Q: What does transition-state theory on RPBE with PBEsol's prefactor give for a single ruthenium adatom at a B step with a triangular microfacet on Ru(0001), with Ge in every third edge site (remark: the same calculation in r2SCAN+rVV10 missed its lab check on barriers; the adatom is metastable, as it's lower once it enters or rearranges the surface; functionals disagree on its spin; the added element's arrangement is assumed; the prefactor is assumed, and may be tenfold off)?
A: The per-path rate constant for interlayer exchange down the step at 25 °C is 1e+11 s⁻¹.

Task: estimate the transition-state theory on r2SCAN+rVV10 with PBEsol's prefactor result for an Rh monomer at a B step, the kind with triangular microfacets, on Rh(111) (remark: this method missed its lab check on barriers; the slab's magnetism may be an artefact; the prefactor is assumed, and may be tenfold off).
Answer: per-path rate constant for interlayer exchange down the step at 25 °C 2.2e+08 s⁻¹, per-path rate constant for interlayer exchange down the step at 100 °C 1.4e+09 s⁻¹, per-path rate constant for interlayer exchange down the step at 250 °C 1.2e+10 s⁻¹ and per-path rate constant for interlayer exchange down the step at 400 °C 3.7e+10 s⁻¹

Task: estimate the transition-state theory on r2SCAN+rVV10 result for a single Ir adatom at a B step (with a triangular microfacet), with W in every second site of its edge, of Ir(111) (remark: this method missed its lab check on barriers; the added element's arrangement is assumed; the prefactor is assumed, and may be tenfold off).
Answer: per-path rate constant for interlayer exchange down the step at 25 °C 0.28 s⁻¹, per-path rate constant for interlayer exchange down the step at 100 °C 110 s⁻¹, per-path rate constant for interlayer exchange down the step at 250 °C 110000 s⁻¹ and per-path rate constant for interlayer exchange down the step at 400 °C 4.8e+06 s⁻¹

Q: What does transition-state theory on r2SCAN+rVV10 with PBEsol's prefactor give for a single Cu adatom at an A step (with a square microfacet), with Co in every second site of its edge, of Cu(111) (remark: this method missed its lab check on barriers; the added element's arrangement is assumed; the prefactor is assumed, and may be tenfold off)?
A: The per-path rate constant for interlayer exchange down the step at 25 °C is 2.2e+07 s⁻¹, the per-path rate constant for interlayer exchange down the step at 100 °C is 2.2e+08 s⁻¹, the per-path rate constant for interlayer exchange down the step at 250 °C is 3e+09 s⁻¹ and the per-path rate constant for interlayer exchange down the step at 400 °C is 1.3e+10 s⁻¹.

Task: estimate the transition-state theory on PBEsol with r2SCAN+rVV10's prefactor result for a single Ta adatom at a close-packed step of Mo(110) (remark: the same calculation in r2SCAN+rVV10 missed its lab check on barriers; the prefactor is assumed, and may be tenfold off).
Answer: per-path rate constant for interlayer exchange down the step at 25 °C 22 s⁻¹, per-path rate constant for interlayer exchange down the step at 100 °C 3300 s⁻¹, per-path rate constant for interlayer exchange down the step at 250 °C 980000 s⁻¹ and per-path rate constant for interlayer exchange down the step at 400 °C 2.3e+07 s⁻¹